PBEsol run on CoPd2 (C2/m) (remark: without LO-TO splitting) finished: top zone-centre optical mode = 265 1/cm